First-principles data

r²SCAN predicts that an In atom (with a share of the trapped electrons; neighbours O at 2.12, 2.12, 2.16 and 2.50 Å; nearest metal Zn at 2.69 Å; 1.7 Å from the defect) at an O vacancy holding one H (charge -1; as H on metal; the missing O was bonded to 2 In and 2 Zn; nearest metals In at 1.7 Å, Zn at 1.8 Å, In at 2.1 Å, Zn at 2.3 Å and Ga at 3.4 Å) in amorphous InGaZnO4 of low density (5.24 g/cm³) (remark: such values missed their lab check, which had only other elements; a learned potential made the glass; it may ionize in a larger cell; metals trap two of the electrons, and in HSE06 such forms are almost never as stable as charge +1) has a C_Q(¹¹⁵In) of -312 MHz and a quadrupolar asymmetry parameter ηQ of 0.54.